Simulation summary

C6H2N2S2 (space group P-1) / r2SCAN+rVV10 / first-order pressure coefficient of the electronic gap: -112 meV/GPa / theoretical hydrostatic deformation potential of the gap (dE_g/dlnV): 1.52 eV / theoretical volume deformation potential of the minimum direct band gap: 1.48 eV / B: 13.5 GPa
CaCr2O6 (space group C2/m) / r2SCAN+U / first-order pressure coefficient of the electronic gap: 5.4 meV/GPa / theoretical hydrostatic deformation potential of the gap (dE_g/dlnV): -0.16 eV / theoretical volume deformation potential of the minimum direct band gap: -0.52 eV / volume scaling exponent of the magnetic moment: 0.10 / B: 29.1 GPa
Ba5Ga6H2 (space group P-3c1) / r²SCAN / first-order pressure coefficient of the electronic gap: -36.2 meV/GPa / theoretical hydrostatic deformation potential of the gap (dE_g/dlnV): 1.09 eV / theoretical volume deformation potential of the minimum direct band gap: 0.64 eV / B: 30.2 GPa
BaO12P4Tl2 (space group I-4) / r²SCAN / first-order pressure coefficient of the electronic gap: 47.3 meV/GPa / theoretical hydrostatic deformation potential of the gap (dE_g/dlnV): -1.23 eV / theoretical volume deformation potential of the minimum direct band gap: -1.85 eV / B: 26.0 GPa
Al2Cl8Ni (space group C2/c) / r2SCAN+U+rVV10 / first-order pressure coefficient of the electronic gap: -35.6 meV/GPa / theoretical hydrostatic deformation potential of the gap (dE_g/dlnV): 0.41 eV / theoretical volume deformation potential of the minimum direct band gap: 0.14 eV / volume scaling exponent of the magnetic moment: 0.00 / B: 11.4 GPa
MgCrF4 (space group C2/c) / r2SCAN+U / first-order pressure coefficient of the electronic gap: -34.9 meV/GPa / theoretical hydrostatic deformation potential of the gap (dE_g/dlnV): 1.86 eV / theoretical volume deformation potential of the minimum direct band gap: 1.85 eV / volume scaling exponent of the magnetic moment: 0.04 / B: 53.3 GPa
AgBiBr2S (space group Cmcm) / r2SCAN+rVV10 / first-order pressure coefficient of the electronic gap: 35.6 meV/GPa / theoretical hydrostatic deformation potential of the gap (dE_g/dlnV): -1.50 eV / theoretical volume deformation potential of the minimum direct band gap: -1.50 eV / B: 42.2 GPa
BaSe3 (space group P21212) / r2SCAN+rVV10 / first-order pressure coefficient of the electronic gap: -15.1 meV/GPa / theoretical hydrostatic deformation potential of the gap (dE_g/dlnV): 0.47 eV / theoretical volume deformation potential of the minimum direct band gap: -0.39 eV / B: 31.1 GPa
cubic ClNaO3 / r²SCAN / first-order pressure coefficient of the electronic gap: -16.9 meV/GPa / theoretical hydrostatic deformation potential of the gap (dE_g/dlnV): 0.52 eV / theoretical volume deformation potential of the minimum direct band gap: 0.52 eV / B: 30.6 GPa [measured: bulk modulus = 24.6 GPa (isothermal)]
O9Si3SrZr (space group P-6c2) / r²SCAN / first-order pressure coefficient of the electronic gap: 32.0 meV/GPa / theoretical hydrostatic deformation potential of the gap (dE_g/dlnV): -3.55 eV / theoretical volume deformation potential of the minimum direct band gap: -3.26 eV / B: 111 GPa
Ba2Fe2O5 (space group C2/c) / r2SCAN+U / first-order pressure coefficient of the electronic gap: -10.1 meV/GPa / theoretical hydrostatic deformation potential of the gap (dE_g/dlnV): 0.78 eV / theoretical volume deformation potential of the minimum direct band gap: 1.23 eV / volume scaling exponent of the magnetic moment: 0.11 / B: 77.1 GPa
SrC2O2N2 (space group R3c) / r²SCAN / first-order pressure coefficient of the electronic gap: -68.2 meV/GPa / theoretical hydrostatic deformation potential of the gap (dE_g/dlnV): 3.66 eV / theoretical volume deformation potential of the minimum direct band gap: 3.63 eV / B: 53.7 GPa
In2GaF5 (space group I4mm) / r2SCAN+rVV10 / first-order pressure coefficient of the electronic gap: -255 meV/GPa / theoretical hydrostatic deformation potential of the gap (dE_g/dlnV): 3.98 eV / B: 15.6 GPa
Bi2MoO8Sb (space group Cmmm) / r2SCAN+U / first-order pressure coefficient of the electronic gap: -17.0 meV/GPa / theoretical hydrostatic deformation potential of the gap (dE_g/dlnV): 2.61 eV / theoretical volume deformation potential of the minimum direct band gap: 3.15 eV / volume scaling exponent of the magnetic moment: 0.42 / B: 154 GPa
YVS3 (space group Pnma) / r²SCAN / first-order pressure coefficient of the electronic gap: 0.7 meV/GPa / theoretical hydrostatic deformation potential of the gap (dE_g/dlnV): -0.06 eV / theoretical volume deformation potential of the minimum direct band gap: 1.53 eV / volume scaling exponent of the magnetic moment: 0.22 / B: 88.5 GPa
As8Mg3Si6 (space group P4332) / r²SCAN / first-order pressure coefficient of the electronic gap: 3.2 meV/GPa / theoretical hydrostatic deformation potential of the gap (dE_g/dlnV): -0.16 eV / theoretical volume deformation potential of the minimum direct band gap: -0.09 eV / B: 50.6 GPa
C2O4Sn (space group C2/c) / r2SCAN+rVV10 / first-order pressure coefficient of the electronic gap: -68.7 meV/GPa / theoretical hydrostatic deformation potential of the gap (dE_g/dlnV): 1.31 eV / theoretical volume deformation potential of the minimum direct band gap: 1.29 eV / B: 19.1 GPa
PdSe3Te (space group P-1) / r2SCAN+rVV10 / first-order pressure coefficient of the electronic gap: 69.3 meV/GPa / theoretical hydrostatic deformation potential of the gap (dE_g/dlnV): -1.51 eV / theoretical volume deformation potential of the minimum direct band gap: -1.78 eV / B: 21.7 GPa
Cr3GaMn2O8 (space group R-3m) / r2SCAN+U / first-order pressure coefficient of the electronic gap: -2.5 meV/GPa / theoretical hydrostatic deformation potential of the gap (dE_g/dlnV): 0.47 eV / theoretical volume deformation potential of the minimum direct band gap: -1.36 eV / volume scaling exponent of the magnetic moment: 0.21 / B: 187 GPa
Mn2TiO4 (space group P4322) / r2SCAN+U / first-order pressure coefficient of the electronic gap: -20.0 meV/GPa / theoretical hydrostatic deformation potential of the gap (dE_g/dlnV): 3.11 eV / theoretical volume deformation potential of the minimum direct band gap: 3.60 eV / volume scaling exponent of the magnetic moment: 0.13 / B: 156 GPa
BrH phase III / r2SCAN+rVV10 / first-order pressure coefficient of the electronic gap: -16.7 meV/GPa / theoretical hydrostatic deformation potential of the gap (dE_g/dlnV): 0.12 eV / theoretical volume deformation potential of the minimum direct band gap: 0.12 eV / B: 7.4 GPa
bloedite-type Na2Fe(SO4)2·4H2O / r2SCAN+U / first-order pressure coefficient of the electronic gap: -28.2 meV/GPa / theoretical hydrostatic deformation potential of the gap (dE_g/dlnV): 1.04 eV / theoretical volume deformation potential of the minimum direct band gap: 1.01 eV / volume scaling exponent of the magnetic moment: -0.01 / B: 36.9 GPa
C15H16O2S (space group P-1) / r2SCAN+rVV10 / first-order pressure coefficient of the electronic gap: -107 meV/GPa / theoretical hydrostatic deformation potential of the gap (dE_g/dlnV): 1.25 eV / theoretical volume deformation potential of the minimum direct band gap: 0.63 eV / B: 11.6 GPa
C12H8N4Nd2O14 (space group C2/c) / r2SCAN+rVV10 (remark: 4f levels left out) / first-order pressure coefficient of the electronic gap: -138 meV/GPa / theoretical hydrostatic deformation potential of the gap (dE_g/dlnV): 3.36 eV / theoretical volume deformation potential of the minimum direct band gap: 3.36 eV / B: 24.3 GPa